Calculated properties

formula  symmetry  functional  result
Rb2Pb(OH)6  R-3, rhombohedral  r²SCAN  first-neighbor distance r(O–H) 0.98 angstrom; first-neighbor distance r(Pb–O) 2.19 angstrom; first-neighbor distance r(Rb–O) 2.90 angstrom
K2TeS4  C2/m, monoclinic  r2SCAN+rVV10  shortest S–S bond length 2.08 angstrom; first-neighbor distance r(Te–S) 2.70 angstrom; first-neighbor distance r(K–S) 3.22 angstrom
Rb2LiAl3H12  R-3m, rhombohedral  r²SCAN  first-neighbor distance r(Al–H) 1.68 angstrom; first-neighbor distance r(Li–H) 1.98 angstrom; first-neighbor distance r(Rb–H) 2.84 angstrom
BaGaIO6  P312, trigonal  r²SCAN  first-neighbor distance r(I–O) 1.89 angstrom; first-neighbor distance r(Ga–O) 1.99 angstrom; first-neighbor distance r(Ba–O) 2.69 angstrom
HfNi9Ge2  P4/mmm, tetragonal  r²SCAN  first-neighbor distance r(Ni–Ge) 2.48 angstrom; shortest Ni–Ni bond length 2.48 angstrom; first-neighbor distance r(Hf–Ni) 2.55 angstrom
NaCoZnH6  P312, trigonal  r²SCAN  first-neighbor distance r(Co–H) 1.53 angstrom; first-neighbor distance r(Zn–H) 1.83 angstrom; first-neighbor distance r(Na–H) 2.23 angstrom
TaPd3Pt4  I4/mmm, tetragonal  r²SCAN  first-neighbor distance r(Pd–Pt) 2.74 angstrom; first-neighbor distance r(Ta–Pt) 2.74 angstrom; shortest Pd–Pd bond length 2.80 angstrom
Zr10FeSb5  I422, tetragonal  r²SCAN  first-neighbor distance r(Fe–Sb) 2.78 angstrom; shortest Zr–Zr bond length 2.78 angstrom; first-neighbor distance r(Zr–Fe) 2.88 angstrom; first-neighbor distance r(Zr–Sb) 2.93 angstrom